First-principles data

With GGA-PBEsol, we obtain for TaLaTe₄ in Cmc2₁ (remark: doubtful: it relaxed to a cell whose proportions differ from the given one's by over 8%) a bulk modulus of 40 GPa. Calculations on CuAgF₆ in R-3 with HSE06 hybrid DFT yield a largest spin moment on one atom of 1.249 μB. With TASK, we obtain for In₃Na₃SeS₅ in P31m (0.5 GPa) a calculated smallest direct gap of 3.333 eV. With GGA-PBEsol, we obtain for AlY₂Si₂ in Immm (-0.5% biaxial strain parallel to (001)) a calculated band gap of 0.00 eV. Calculations on Ba₃P₂O₈ in R-3m with HLE17 yield a calculated smallest direct gap of 6.294 eV. Calculations on NbRu2Pt in P4/mmm with GGA-PBEsol yield an elastic Debye temperature of 476.9 K. With PET-OMat-S+D3(BJ) (machine-learned potential), we obtain for BaNa₄Sb₂ in R-3m a bulk modulus of 25 GPa. With HSE06 hybrid DFT, we obtain for SnInCu₆ in Fm-3m (lattice parameters set to Ag₆InSn values) a calculated band gap of 0.00 eV.